Simulation summary

gas-phase reaction Cu(Me-amd)2 + H2O → Cu(OH)(Me-amd) + HMe-amd, Me-amd: N,N'-dimethylacetamidinato by transition-state theory on ωB97M(2)//PBE0-D3(BJ) (remark: not checked against measurements; the saddle lies below the separated products; the reactants first form a complex; the barrier from the reactants' complex may be much higher) -> log10 of the rate per molecule in s⁻¹ under 100 Pa of the co-reactant (200 °C) 2.1, log10 of the rate per molecule in s⁻¹ under 100 Pa of the co-reactant (300 °C) 2.2, log10 of the rate per molecule in s⁻¹ under 100 Pa of the co-reactant (400 °C) 2.3